First-principles data

When orthorhombic Mg-Ir-Pd-Zn compound MgIrPdZn (#47) is calculated with r²SCAN, the EFG V$_{zz}$ (Ir) is -7.12 ×10²¹ V/m² and the (V$_{xx}$ − V$_{yy}$)/V$_{zz}$ at the Ir site is 0.58.